Simulation summary

Compound	Case	Functional	Remark	Energy relative to the bulk rutile (P42/mnm) phase and free HF and H2O at 0 K [meV per cation]	ΔE_bulk of the parent crystal vs. rutile (P42/mnm) [meV per cation]
free-standing brookite TiO2 nanosheet with (001) faces and 6 cation layers	(a, b, c) = (9.2, 5.4, 5.1) Å for indexing, 2:1 F-for-O exchange on both faces, 1 O replaced per face per 50 Å² cell	PBEsol on r²SCAN+rVV10 geometries	not checked against measurements; these methods wrongly put other TiO2 phases below rutile	79.4	-41.9